Computed values

Q: What does r2SCAN meta-GGA give for an Ni atom inserted into amorphous AlN (charge -1 e, most stable site in each amorphous cell, cell-averaged) (remark: this method missed its lab check; a learned potential made the glass; charge or spin leaves the guest in some cells)?
A: The first-neighbour distance of the Ni atom is 1.96 Å.

Task: estimate the r2SCAN meta-GGA result for an Ni atom inserted into amorphous La₂Si₂O₇ (charge +2 e, most stable site in each amorphous cell, cell-averaged) (remark: this method missed its lab check; a learned potential made the glass).
Answer: first-neighbour distance of the Ni atom 1.88 Å

Q: What does r2SCAN meta-GGA give for Ni_i at the core of the undissociated 60° dislocation in Si (Fd3̄m) (Burgers vector 1/2⟨110⟩, line along ⟨110⟩, glide plane (111), core structure: glide set, with a 5/7 ring and its core atoms paired along the line, one defect per 15.4 Å of line)?
A: The shortest interatomic distance from Ni in the bulk crystal (charge state 0) is 2.29 Å, the Löwdin atomic charge on Ni in the bulk (q = 0) is 0.51 e and the relaxation volume in the bulk, charge state 0 is 4.3 Å³.